First-principles data

Zr2ON2 (P1) | DFT (r2SCAN) | electrons per atom (filled shells, Zr 4d) 1.9 | band centre from the valence band top (filled shells, Zr 4d) -3.11 eV | electrons per atom (filled shells, O 2p) 4.9 | band centre from the valence band top (filled shells, O 2p) -3.91 eV | electrons per atom (filled shells, N 2p) 4.2 | band centre from the valence band top (filled shells, N 2p) -2.00 eV
La6GeAs3Cl2 (C2/m) | r2SCAN+rVV10 | electrons per atom (filled shells, La 5d) 2.0 | band centre from the Fermi level (filled shells, La 5d) -2.65 eV | electrons per atom (filled shells, La 4f) 0.2 | band centre from the Fermi level (filled shells, La 4f) -2.02 eV | electrons per atom (filled shells, Ge 4s) 1.3 | band centre from the Fermi level (filled shells, Ge 4s) -7.80 eV